With rVV10, we obtain for CdSn3O4 in Amm2 (-1% biaxial strain in the (001) plane) a lowest optical phonon at the zone centre (negative if imaginary) of 64.39 cm⁻¹. With PET-OMAD-S (machine-learned potential), we obtain for Cd4SSe3 in P-4m2 (remark: without LO-TO splitting) a highest zone-center phonon frequency of 255 cm-1. Calculations on SrK2SiS3Se in P1 with rev-vdW-DF2 yield a mean electron effective mass of 0.32 m_e. Calculations on hexagonal PtRh5 in P-62m with r2SCAN yield a formation energy of 0.0 eV/atom. Calculations on NbMo4Pt2Ru in P-4m2 with PBEsol yield a bulk modulus of 262 GPa. Calculations on hexagonal CaRh3Sn2 in P6mm with PBEsol yield a resistivity times mean free path, ρλ (along c) of 5.665 10⁻¹⁶ Ω m², a Poisson's ratio (Hill average) of 0.276, a longitudinal speed of sound in a polycrystal of 4.970 km/s, a transverse speed of sound in a polycrystal of 2.766 km/s and an elastic Debye temperature of 340.3 K. With LDA, we obtain for rhombohedral LiMgTeI in R3m an elastic constant C13 of 19.41 GPa, an elastic constant C33 of 36.49 GPa, an elastic constant C44 of 6.27 GPa, a Poisson's ratio (Hill average) of 0.371, a longitudinal speed of sound in a polycrystal of 3.186 km/s and a transverse speed of sound in a polycrystal of 1.444 km/s. With LDA, we obtain for Cu4Pt in C2/m a formation energy of -0.1 eV/atom. With HSE06, we obtain for NaAlS2 in I-4m2 a calculated band gap of 3.5 eV. With HSE06, we obtain for rhombohedral InGa2Al2N5 in R3m a calculated smallest direct gap of 2.086 eV and a hole mass (harmonic mean over directions) of 0.648 m_e. Calculations on trigonal Au2CrO2 in P-3m1 (ε_biax = +0.5% in the (0001) plane) with WC (remark: doubtful: the k-mesh, or the interpolation on it, may be too coarse) yield a net magnetic moment of 0.5 μB/atom. With HISS, we obtain for Cu7Co in Fm-3m (remark: not the ground state) a net magnetic moment of 0.3 μB/atom. Calculations on Ge9C in R3m (+1.6% uniaxial strain along [0001]) with PET-OMAD-S (machine-learned potential) (remark: without LO-TO splitting) yield a highest zone-center phonon frequency of 596 cm-1. Calculations on orthorhombic Ba2CuO3 in Immm (under uniaxial strain of +1% in the [001] direction, other dimensions fixed) with PBEsol+DMFT yield a largest lasting moment of a d shell in the paramagnet of 0.055 μB, a largest instantaneous moment of a d shell of 0.688 μB and a mass enhancement of the quasiparticles of 1.202. Calculations on tetragonal SnGe7 in P-4m2 with r²SCAN+SOC yield a formation energy of 0.0 eV/atom. Calculations on trigonal CoPdNi4 in P3m1 (uniaxial strain ε = +1.2% along [11-20]) with r²SCAN+rVV10 yield a density of states within about 0.2 eV of the Fermi level of 1.144 states/eV per atom, a spin polarisation near the Fermi level of -72.99 % and a largest spin moment on one atom of 2.025 μB. With HSE06, we obtain for rhombohedral AgTaO3 (silver tantalate) in R-3c a formation energy of -2.1 eV/atom. Calculations on Rh2Ru in Immm with PBEsol (remark: without LO-TO splitting) yield a highest zone-center phonon frequency of 228 cm-1. Calculations on cubic NaBaScWO6 in F-43m with vdW-DF2 yield a shear modulus (Hill average) of 78.28 GPa, a Young's modulus (Hill average) of 198.0 GPa, an elastic constant C11 of 264.1 GPa, an elastic constant C12 of 78.23 GPa and an elastic constant C44 of 69.79 GPa. Calculations on cubic ScTiAl6 in Fm-3m with PBEsol yield a volume of 16 Å³/atom. With HSE06, we obtain for tetragonal Cd4SnS5 in I4/mmm a calculated band gap of 0.0 eV. Calculations on cubic CsK2Bi in Fm-3m with HSE06 yield a calculated band gap of 0.9 eV. Calculations on trigonal KPbTlBr6 in P312 with r²SCAN+rVV10 yield a formation energy of -1.2 eV/atom. With PBEsol, we obtain for rhombohedral Mg4LiAg2 in R-3m (with the lattice vectors of Mg4PdAg2) a phonon-limited resistivity at 300 K of 6 μΩ cm.